rev-vdW-DF2 predicts that HN(CH3)2 adsorbed on N-terminated ε-TaN(10-11) has a closest N(ads)–Ta(surf) contact of 2.29 Å and an adsorbate C–N bond length of 1.49 Å.